Computed values

We ran r2SCAN+rVV10 on a shorted Hf₀.₅Zr₀.₅O₂ FeCAP (Pca21 phase, (001) orientation) with RuAl(110) on both sides (8 cation planes thick, ordered alloy, CsCl-type RuAl strained to fit the film, abrupt single-domain model, polarization counted from cubic fluorite, with 1/2 O added for each outermost cation at its top interface, polarized toward the top interface, at the interface that the polarization points toward) (remark: not checked against measurements; the film reconstructed here) and found that its areal density of contacts from the film's O to the electrode's Al is 7.6 per nm², its shortest length of contacts from the film's O to the electrode's Al is 1.79 Å, its mean length of contacts from the film's O to the electrode's Al is 1.86 Å, its areal density of contacts from the film's O to the electrode's Ru is 11.4 per nm², its shortest length of contacts from the film's O to the electrode's Ru is 2.16 Å and its mean length of contacts from the film's O to the electrode's Ru is 2.25 Å.